{"compound": "orthorhombic Mo5 Nb6 Pd1", "space_group": "Immm", "method": "r2SCAN", "D(EF) [per eV per atom]": 0.50}
{"compound": "orthorhombic Os1 Pa2 Si2", "space_group": "Immm", "method": "r2SCAN", "R(450 nm) [%]": 51, "R(550 nm) [%]": 56, "R(633 nm) [%]": 59, "R(650 nm) [%]": 60}
{"compound": "monoclinic Ag2 Al1 Sr8", "space_group": "Cm", "method": "r2SCAN", "cell volume per atom [Å3/atom]": 41.8}
{"compound": "triclinic Br2 Cs2 I4 U1", "space_group": "P-1", "method": "r²SCAN+U", "electron effective mass along the a axis [m₀]": 19}
{"compound": "tetragonal Ge2 Pt7 Zn1", "space_group": "I4/mmm", "method": "r2SCAN", "remark": "metallic, and in good metals electrons carry most of the heat", "K/G": 3.63, "longitudinal sound velocity vL [km/s]": 4.17, "transverse elastic wave velocity vt [km/s]": 1.87, "average speed of sound [km/s]": 2.11, "Debye characteristic temperature [K]": 250, "minimal lattice thermal conductivity (k_min) [W/m·K]": 0.70}
{"compound": "Na4CuAgAs2", "space_group": "C2/m", "method": "r2SCAN", "C11 [GPa]": 69.2, "C12 [GPa]": 8.5, "C13 [GPa]": 33.0, "C22 [GPa]": 68.7, "C23 [GPa]": 7.1, "C33 [GPa]": 67.3}
{"compound": "tetragonal Mo1 Nb4 Ti4", "space_group": "I4/mmm", "method": "r2SCAN", "Ti-3d N(EF) per eV per Ti atom": 1.44, "Nb-4d N(EF) per eV per Nb atom": 1.14, "Mo-4d N(EF) per eV per Mo atom": 0.71}
{"compound": "tetragonal Ba1 Ni8 P4", "space_group": "I4/m", "method": "r2SCAN", "cell volume per atom [Å3/atom]": 13.5}
{"compound": "tetragonal La2 Mn4 O11 Sr2", "space_group": "I4/mmm", "method": "r²SCAN+U", "formation enthalpy [eV/atom]": -2.77}
{"compound": "LaCoB3O7", "space_group": "Cmme", "method": "r²SCAN+U", "La 5d PDOS per atom integrated over occupied states": 1.0, "barycentre of the filled part of the La 5d band referenced to the valence band edge Ev [eV]": -4.18, "La 4f PDOS per atom integrated over occupied states": 0.2, "barycentre of the filled part of the La 4f band referenced to the valence band edge Ev [eV]": -3.03, "Co 3d PDOS per atom integrated over occupied states": 7.2, "barycentre of the filled part of the Co 3d band referenced to the valence band edge Ev [eV]": -2.45}
{"compound": "tetragonal Ca1 Ni2 Zr1", "space_group": "P4/mmm", "method": "r2SCAN", "average Bader volume of Ca [Å³]": 14.5, "average Bader volume of Zr [Å³]": 14.3, "average Bader volume of Ni [Å³]": 22.2}
{"compound": "La2MgAl", "space_group": "P4/mmm", "method": "r2SCAN", "unscreened intraband plasma energy [eV]": 2.78, "lowest bare plasma energy over all polarisations [eV]": 2.50, "lowest plasmon frequency [eV]": 11.39, "Q_LSP (−ε′/ε″) at 633 nm": 0.11, "absorptance averaged over the solar spectrum in the opaque limit [%]": 39, "daylight transmittance of a 10 nm film [%]": 22}
{"compound": "tetragonal Ca2 P3 Pt7 Zr1", "space_group": "I-4m2", "method": "r2SCAN", "shear modulus μ [GPa]": 55.4, "modulus of elasticity in tension [GPa]": 149, "lateral contraction ratio ν": 0.35, "density [g/cm3]": 12.1, "bulk modulus −V(∂P/∂V) [GPa]": 162, "universal elastic anisotropy index": 0.03}
{"compound": "monoclinic As2 La6 P3 S1", "space_group": "C2/m", "method": "r²SCAN+rVV10", "La-5d N(EF) per eV per La atom": 0.30, "La-4f N(EF) per eV per La atom": 0.036, "As-4s N(EF) per eV per As atom": 0.001, "As-4p N(EF) per eV per As atom": 0.063, "P-3p N(EF) per eV per P atom": 0.051, "S-3p N(EF) per eV per S atom": 0.031}
{"compound": "Tb3Si2O6Cl5", "space_group": "C2/m", "method": "r2SCAN", "EFG Vzz (Si) [×10²¹ V/m²]": 3.83, "EFG asymmetry parameter η at the Si site": 0.63}
{"compound": "rock-salt PbS", "method": "r²SCAN+rVV10", "Bader partial charge averaged over Pb sites [e]": 1.05, "Bader partial charge averaged over S sites [e]": -1.05}
{"compound": "ReTc2Se4", "space_group": "P1", "method": "r2SCAN", "ρλ along the worst axis [×10⁻¹⁶ Ω m²]": 479, "transport spin polarization [%]": 72}
{"compound": "RbPuO3Cl", "space_group": "P21/m", "method": "r²SCAN+U", "distance between the nearest plutonium and oxygen atoms [Å]": 1.77, "distance between the nearest rubidium and oxygen atoms [Å]": 2.84, "distance between the nearest chlorine and oxygen atoms [Å]": 2.94}
{"compound": "orthorhombic ordered Rb0.5Li0.5GdS2", "space_group": "Cmcm", "method": "r2SCAN", "electron effective mass along the a axis [m₀]": 0.38, "electron effective mass along b [m₀]": 0.97, "electron effective mass me* along the c direction [m₀]": 2.4}
{"compound": "monoclinic Au2 Ni1 Y8", "space_group": "C2/m", "method": "r2SCAN", "formation enthalpy [eV/atom]": -0.40}
{"compound": "trigonal Cl6 Sn1 U1", "space_group": "P-31c", "method": "r²SCAN+U", "Bader partial charge averaged over U sites [e]": 2.44, "Bader partial charge averaged over Sn sites [e]": 1.41, "Bader partial charge averaged over Cl sites [e]": -0.64}
{"compound": "rhombohedral ordered CaMg0.25Zn0.75", "space_group": "R-3m", "method": "r2SCAN", "Zn 3d PDOS per atom integrated over occupied states": 10, "DOS-weighted average of E − EF over occupied Zn 3d states [eV]": -7.11}
{"compound": "monoclinic Ge2 La6 Sb1 Se3", "space_group": "C2/m", "method": "r²SCAN+rVV10", "Se-4p N(EF) per eV per Se atom": 0.036}
{"compound": "trigonal Ir2 La3", "space_group": "P-3m1", "method": "r2SCAN", "average Bader volume of La [Å³]": 23.8, "average Bader volume of Ir [Å³]": 33.9}
{"compound": "monoclinic Ag1 O5 Ti1 V1", "space_group": "C2/c", "method": "r²SCAN shifted to the HSE06 gap", "zero-frequency electronic refractive index": 2.32, "high-frequency relative permittivity": 5.36, "n(589 nm)": 2.45, "Δn(λ → ∞)": 0.156, "refractive-index anisotropy at 589 nm": 0.203, "Abbe number (νd)": 11}
{"compound": "IrTe5", "space_group": "C2/m", "method": "r²SCAN+rVV10", "cell volume per atom [Å3/atom]": 28.2}
{"compound": "GeO", "space_group": "Pbcm", "method": "HSE06", "theoretical band gap Eg [eV]": 3.09}
{"compound": "MgZr2Au2", "space_group": "P4/mbm", "method": "r2SCAN", "real part of the dielectric constant at a wavelength of 633 nm": -3.4, "imaginary permittivity ε″ at 633 nm": 20}
{"compound": "orthorhombic Pd1 Rh1 Sn1", "space_group": "Pnma", "method": "r2SCAN", "D(EF) [per eV per atom]": 0.58}
{"compound": "tetragonal B2 Sn1 Ta5", "space_group": "I4/mcm", "method": "r2SCAN", "NN B–B separation [Å]": 2.30, "distance between the nearest tantalum and boron atoms [Å]": 2.43, "distance between the nearest tantalum and tin atoms [Å]": 2.78}
{"compound": "tetragonal In5 Mg2 Sc1", "space_group": "I4/mmm", "method": "r2SCAN", "color coordinate L*": 90, "color coordinate a*": 0.00, "CIE 1976 b* coordinate": 3, "C* (CIELAB color)": 3}
{"compound": "double perovskite Sr2SmNbO6", "method": "r2SCAN", "compression modulus [GPa]": 143}